MgAg2In (space group #225) by DFT (PBEsol) → mean density of states in a window of roughly ±0.2 eV centred on E_F 0.206 states/eV per atom, ⟨v_F⟩ 14.10 10⁵ m/s
Pt5PdCu4(110) surface (space group #123), 7.7 Å film by HISS (remark: doubtful) → mean density of states in a window of roughly ±0.2 eV centred on E_F 0.384 states/eV per atom
Zr8N3O2(110) surface (space group #12), 11.0 Å film by rVV10 → mean density of states in a window of roughly ±0.2 eV centred on E_F 0.712 states/eV per atom
SnC(11-20) surface (space group #166), 5.3 Å film by DFT-LDA (remark: doubtful: this method may have relaxed the cell to another structure than the given one) → mean density of states in a window of roughly ±0.2 eV centred on E_F 0.396 states/eV per atom